{"compound": "ZnMg5Se6", "space_group": "Cmmm", "method": "PBE", "harmonic mean of the directional hole effective masses [m0]": 0.502, "arithmetic mean of the Voigt and Reuss shear moduli [GPa]": 40.84, "Hill-averaged Young's modulus [GPa]": 100.6, "Poisson's ratio (Voigt–Reuss–Hill average)": 0.231, "aggregate compressional wave velocity V_P [km/s]": 5.133}